DFT results

When the reaction O-H* + O-Ti(OEt)3* → (O)2Ti(OEt)2* + EtOH (later ligand exchange; following O-H* + Ti(OEt)4 → O-Ti(OEt)3* + EtOH; the grafted Ti is bonded to one O of the surface) on SiO2 (amorphous, OH coverage 4.1 nm⁻²) (slab area 1.45 nm² per cell) is calculated with RPBE//r2SCAN+rVV10 (remark: not checked against measurements; may be largely strain; one patch of a glass that a learned potential made), the reaction energy ΔE with the products at infinite separation is 0.50 eV, the ΔEr to the adsorbed state, before desorption is 0.57 eV and the gaseous product desorption energy is -0.08 eV.
We ran ωB97X-D3(BJ) on the reactant complex of the gas-phase ligand exchange InH2Cl + AlH3 → InH3 + AlH2Cl (singlet) and found that its r_In–Cl (bond cleaved in the reaction) is 2.32 angstrom, its Mayer bond order of the reaction's scissile In–Cl bond is 0.97, its r_Al–H (bond cleaved in the reaction) is 1.75 angstrom, its Mayer bond order of the reaction's scissile Al–H bond is 0.53, its distance between the In and H atoms that become bonded in the reaction is 1.91 angstrom and its MBO of the In–H bond that forms in the reaction is 0.41.
We ran HSE06 ΔSCF on r2SCAN+rVV10 geometries on a C atom (bonded to 3 H and Si; one of 3 alike) of intact adsorbed SiMe4 on clean β-Si3N4(0001) surface (surface coverage 0.67 nm⁻²) (remark: not checked against measurements; the surface is metastable, as it has a lower form; at best metastable, as a reacted form is lower) and found that its core-level C 1s binding-energy shift (relative to C bonded to 3 H and Si in gaseous SiMe4) is 0.46 eV.
When Ir_Zn in wurtzite zinc monoxide (charge +1, spin 1, about Cs symmetry, nucleus: Zn with 4 O at 1.96 to 1.99 Å, 3.19 Å from the atom with the most spin, mean of 2 alike) is calculated with r2SCAN on HSE06 geometries (remark: the isotropic part lacks core polarization), the ⁶⁷Zn Fermi contact parameter a is -2.74 MHz and the axial hyperfine parameter b(⁶⁷Zn) (where A∥ = a + 2b) is -0.43 MHz.
We ran HSE06 ΔSCF on r2SCAN+rVV10 geometries on an N atom (in C12H31MoN4; bonded to 2 C and Mo; accepting an H bond from O) of reacted Mo(NtBu)2(NMe2)2 (turned into C12H31MoN4 (with H from the slab, on O)) on Si(100)-(2×1), with one OH and one H on each dimer, and every OH on the same side of the row (coverage 0.42 per nm²) (remark: not checked against measurements; the surface is metastable, as it has a lower form; other products may be lower) and found that its ΔEB(N 1s) vs. N bonded to 2 C and Mo in gas-phase Mo(NtBu)2(NMe2)2 is -0.77 eV.
We ran PBE0-D3(BJ) on r2SCAN+rVV10 geometries on the reaction Se-Se + HBr → Se-Br + H-Se of one molecule with one Se-Se bond in vitreous GeSe2 (at one 2.41 Å bond picked for a low transition state, with the attacked Se bonded to 1 Ge and 1 Se, and the leaving Se to 1 Ge and 1 Se at an angle of 86° to the bond) (remark: a learned potential made the glass) and found that its theoretical zone-centre energy gap of the cell prior to the molecule's arrival is 2.59 eV, its theoretical Γ-point electronic gap of the cell in the initial state (molecule in place, not yet reacted) is 2.58 eV, its theoretical band gap Eg at Γ for the transition structure is 2.56 eV and its theoretical Eg(Γ) of the product cell is 2.57 eV.
We ran ωB97M-V/SMD//B3LYP-D4 on the aqueous cleavage of the Sn-O bond of SnF3-OSi(OH)3 (a cluster model of a silicate of Sn) by HF with H3O⁺ (3 further explicit waters, etchant at 1 mol/L, its parts already together, an alternative to the lowest path found, a path on which the metal first binds the new group) (remark: this method missed its lab check; the metal has fewer neighbors than in many solids, so may react far more easily than its film; the metal may hold too few waters; ωB97M-V's barriers on metals are below measured ones; forms with a further bridge, which can be much lower, were left out) and found that its Δ‡G at 25 °C (greatest increase from the reactants or any preceding local minimum) is 40.0 kJ/mol.
When Au_Ti in rutile (titanium(IV) oxide) (net spin moment: 0 μB for charge -1, 1 μB for charge -2) is calculated with HISS (remark: depends on the cell's size; a lower state was found; such values missed their lab check), the Eem^vert (e⁻ capture, initial q = -1) is 0.13 eV and the vertical photoionization energy for electron emission from charge state -2 is 2.62 eV.
We ran r2SCAN with HSE06 band edges on Pt_i in ferroelectric lithium metaniobate (remark: a lower state may be missing; a further charge may be stable) and found that its minimum stable charge q_min is -2 e.
We ran PBE0-D3(BJ)//ωB97X-D3(BJ) on gas-phase dissociative attachment (e + Cr(CO)5(PF3) → CO + Cr(CO)4(PF3)⁻) (remark: not checked against measurements) and found that its reaction threshold energy from thermochemistry at 0 K is -0.46 eV.
When a cluster of 6 Pd atoms on the bare GaAs(110) surface (no chemical reaction with the support) is calculated with r2SCAN+rVV10 (remark: this method missed its lab check; an atom lies within the surface; a larger cell may hold a lower, longer shape; rests on an intact structure that is metastable against reacting with the surface; the flat form isn't level), the E(heaped or upright) − E(flat-lying) is -0.77 eV.
When Zn-site-doped ZnSe (F-43m) with 3.4×10²⁰ Na atoms per cm³ (1.56% of that sublattice) (neutral dopants on a regular lattice, r2SCAN cell of the dopant-free crystal, SOC off) is calculated with r2SCAN meta-GGA (remark: the same calculation in HSE06 missed its lab check), the absorption-edge blueshift is 0.174 eV, the optical m* for p-type carriers is 0.792 mₑ and the unscreened plasma energy ħω_p is 0.773 eV.